Calculated properties

InGaZnO4 in the amorphous state, In atom (bonded to 6 O; to 5 O without the defect; 2.58 Å from the defect) at interstitial H (charge +1; as a hydroxyl; nearest metals Zn at 2.5 Å, Zn at 2.5 Å, In at 2.6 Å, Zn at 2.7 Å and Ga at 3.1 Å) | r2SCAN (remark: not checked against measurements; a learned potential made the glass; includes a lasting rearrangement of the glass; without the cell's charged background, about 0.2 eV higher per unit of positive charge; with the core hole its sign may differ) | initial-state In 1s core-level binding energy shift relative to the In average in the defect-free film: 0.53 eV | change in the atom's initial-state In 1s binding energy on introducing the defect: -0.20 eV